Hf$_{2}$Ti$_{2}$C$_{3}$N (11-20) [R-3m], 7.9 Å slab
functional: r2SCAN meta-GGA
DOS near E$_{F}$ (about ±0.2 eV): 0.277 states/eV per atom

YTi$_{2}$Ir$_{2}$ (100) [I4/mmm], 8.4 Å slab
functional: DFT-LDA
DOS near E$_{F}$ (about ±0.2 eV): 1.312 states/eV per atom

ordered Hf$_{0.2}$Ti$_{0.8}$N (010) [Immm], 8.6 Å slab
functional: DFT (PBEsol)
remark: doubtful
DOS near E$_{F}$ (about ±0.2 eV): 0.554 states/eV per atom

CrAl4, (101) film, about 12 Å thick ({215} on the underlying tetragonal axes)
functional: r2SCAN meta-GGA
DOS near E$_{F}$ (about ±0.2 eV): 0.463 states/eV per atom
spin polarization near the Fermi level: -28.35 %
highest spin moment of any atom: 3.324 μ_B

Ti$_{2}$HfMoC$_{4}$ (010) [C2/m], 6.2 Å slab
functional: r²SCAN+SOC
DOS near E$_{F}$ (about ±0.2 eV): 0.343 states/eV per atom

ZrInSn$_{2}$ (110) [P4/mmm], 10.9 Å slab
functional: r2SCAN meta-GGA
DOS near E$_{F}$ (about ±0.2 eV): 0.532 states/eV per atom

CoMnS3 [P21/m], (010) surface, 8.2 Å film
functional: HSE06 hybrid DFT
DOS near E$_{F}$ (about ±0.2 eV): 0.155 states/eV per atom
spin polarization near the Fermi level: 99.92 %
highest spin moment of any atom: 3.339 μ_B

Pt2Ni5 [C2/m]
functional: DFT (PBEsol)
DOS near E$_{F}$ (about ±0.2 eV): 1.514 states/eV per atom
spin polarization near the Fermi level: -67.86 %
shear modulus (VRH average): 98.17 GPa
Young's modulus (Voigt–Reuss–Hill average): 259.5 GPa
highest spin moment of any atom: 0.723 μ_B
Hill-averaged Poisson ratio: 0.322